MS-PBEl gives HgSnSe in P3m1 a formation energy of -0.20 eV/atom.